DFT results

Within r²SCAN + T-matrix and Boltzmann transport, a substitutional Sr atom in diamond (C) (defect charge +1, spin moment 3 μB, concentration 1·10²⁰ cm⁻³, neglecting scattering by free electrons and holes) (remark: this method missed its lab check on dopants that give free carriers; leaves out scattering by the defect's spin or reorientation) is found to have a lattice thermal conductivity suppression (1 − κL/κL,0) at 300 K of 84 % and an additional thermal resistivity at 300 K of 2.2 m K/kW. Within r²SCAN + T-matrix and Boltzmann transport, a Na interstitial in InP ([defect] = 1×10²⁰ cm⁻³, q = +1, ignoring scattering from mobile carriers) (remark: this method missed its lab check on dopants that give free carriers; the defect's scattering is probably a little low) is found to have a lattice thermal conductivity suppression (1 − κL/κL,0) at 300 K of 46 % and an additional thermal resistivity at 300 K of 13 m K/kW. Al-site As in AlN (q = -1, S = 1/2, no electron-phonon scattering, defect density 1e20 cm⁻³, orientational average) was studied in HSE06 (partly with r²SCAN force constants) + T-matrix and Boltzmann transport (remark: the same calculation in r2SCAN missed its lab check on dopants that give free carriers; the defect's scattering is probably a little low; leaves out scattering by the defect's spin or reorientation; from a small supercell, whose images affect the defect strongly), where its lattice thermal conductivity suppression (1 − κL/κL,0) at 300 K equals 69 % and its additional thermal resistivity at 300 K equals 6.6 m K/kW. Within r²SCAN + T-matrix and Boltzmann transport, Si on In's site in wurtzite InN in P63mc (charge +1, no free-carrier scattering, 1e20 defects/cm³, averaged over directions) (remark: this method missed its lab check on dopants that give free carriers; the defect's scattering is probably a little low) is found to have a lattice thermal conductivity suppression (1 − κL/κL,0) at 300 K of 49 % and an additional thermal resistivity at 300 K of 8.2 m K/kW. C-site F in 3C-SiC in F-43m, #216 (q = +2, 1 unpaired spin, defect density 1e20 cm⁻³, without phonon-carrier scattering) was studied in HSE06 (partly with r²SCAN force constants) + T-matrix and Boltzmann transport (remark: the same calculation in r2SCAN missed its lab check on dopants that give free carriers; the defect's scattering is probably a little low; leaves out scattering by the defect's spin or reorientation; may not be converged in the phonon mesh; from a small supercell, whose images affect the defect strongly; rough, as an atom is too loosely held to be harmonic), where its lattice thermal conductivity suppression (1 − κL/κL,0) at 300 K equals 66 % and its additional thermal resistivity at 300 K equals 3.6 m K/kW. A Cl interstitial in GaN (+1 charge state, 1 × 10²⁰ defects per cm³, excluding scattering by free carriers, isotropic average) was studied in r²SCAN + T-matrix and Boltzmann transport (remark: this method missed its lab check on dopants that give free carriers; the defect's scattering is probably a little low), where its lattice thermal conductivity suppression (1 − κL/κL,0) at 300 K equals 71 % and its additional thermal resistivity at 300 K equals 10 m K/kW.